{"compound": "MoIn2Ra3O9", "space_group": "#164", "method": "r²SCAN shifted to the HSE06 gap", "direct absorption edge (α = 1 μm⁻¹) [eV]": 3.16, "computed E_onset − E_g [eV]": 0.14, "direct absorption edge (α = 10 μm⁻¹) [eV]": 3.95, "linear absorption coefficient (direct transitions, 589 nm) [per μm]": 0.00, "ideal solar cell efficiency for a 0.5 μm thick absorber with direct absorption only [%]": 2.7}
{"compound": "HgC3NH4Br2", "space_group": "#2", "method": "r²SCAN+rVV10 shifted to the HSE06 gap", "direct absorption edge (α = 1 μm⁻¹) [eV]": 3.91, "computed E_onset − E_g [eV]": 0.21, "direct absorption edge (α = 10 μm⁻¹) [eV]": 4.40, "linear absorption coefficient (direct transitions, 589 nm) [per μm]": 0.00, "ideal solar cell efficiency for a 0.5 μm thick absorber with direct absorption only [%]": 0.1}
{"compound": "C18H22CuN4O6", "space_group": "#2", "method": "r²SCAN+rVV10 shifted to the HSE06 gap", "direct absorption edge (α = 1 μm⁻¹) [eV]": 4.47, "computed E_onset − E_g [eV]": 0.44, "direct absorption edge (α = 10 μm⁻¹) [eV]": 5.33, "linear absorption coefficient (direct transitions, 589 nm) [per μm]": 0.00, "ideal solar cell efficiency for a 0.5 μm thick absorber with direct absorption only [%]": 0.0}
{"compound": "Li2PbO3", "space_group": "C2/c", "method": "r²SCAN shifted to the HSE06 gap", "direct absorption edge (α = 1 μm⁻¹) [eV]": 3.26, "computed E_onset − E_g [eV]": 0.27, "direct absorption edge (α = 10 μm⁻¹) [eV]": 3.78, "linear absorption coefficient (direct transitions, 589 nm) [per μm]": 0.00, "ideal solar cell efficiency for a 0.5 μm thick absorber with direct absorption only [%]": 2.2}